First-principles data

HSE06 predicts that Sr₂HfMoO₆ [P2₁/c, monoclinic] has a calculated bandgap energy of 1.5 eV. r²SCAN predicts that La₂Ir₃PdSn₄ [P-4m2, tetragonal] has a CIE 1976 lightness of 73, an a* value of 0.00, a b* (CIELAB color) of 4 and a C* of 4. r²SCAN predicts that Ca₂ScAlS₅ [Cmc2₁, orthorhombic] has a nearest-neighbour Al–S distance of 2.19 Å, a nearest-neighbour Sc–S distance of 2.48 Å and a nearest-neighbour Ca–S distance of 2.83 Å. r²SCAN gives La₄Al₃Sn [Pmm2, orthorhombic] a G of 27.9 GPa, a Young's modulus of elasticity of 70.6 GPa, a Poisson's ratio of 0.27, a density of 5.12 g/cm3, a bulk modulus (K) of 50.2 GPa and an A^U of 0.95. r²SCAN predicts that Y₂Ni₄ZnAs₃ [P-4m2, tetragonal] has a 4d orbital population per Y atom (occupied states) of 2.3, a band center ε_4d − E_F of occupied Y states of -2.93 eV, a 3d orbital population per Ni atom (occupied states) of 8.9, a band center ε_3d − E_F of occupied Ni states of -2.06 eV, a 3d orbital population per Zn atom (occupied states) of 9.9 and a band center ε_3d − E_F of occupied Zn states of -7.61 eV. r²SCAN gives Y₂Co₂B₂C [C2/m, monoclinic] a reflectance at 450 nm of 46 %, a reflectance at 550 nm of 48 %, a reflectance at 633 nm of 48 % and a reflectance at 650 nm of 48 %. r²SCAN gives LaAl₆ [P4/nbm, tetragonal] a maximum ρλ over the transport axes of 63.2 ×10⁻¹⁶ Ω m². r2SCAN+rVV10 gives C18H17N3O [P21] a cell volume per atom of 9 A^3/atom. r2SCAN+rVV10 gives Gd₂GeAt₂ [P-3m1, trigonal] a highest spin moment in any atom-centred sphere of 7.06 Bohr magnetons. r2SCAN+rVV10 predicts that Li2TlTmCl6 [R-3] has an effective mass of electrons of 1.10 m₀. r²SCAN predicts that RhCu₆Au [P4/mmm, tetragonal] has a reflectance at 450 nm of 59 %, a reflectance at 550 nm of 64 %, a reflectance at 633 nm of 67 % and a reflectance at 650 nm of 67 %. r2SCAN with spin–orbit coupling gives Fr3AlH6 [Fm-3m] an energy separation of the spin-split valence bands of 0.00 meV, a coefficient α of the SOC-induced valence-band spin splitting of 0.00 eV Å, a spin splitting Δ_CB of 0.00 meV and a CB spin-splitting coefficient α of 0.00 eV Å.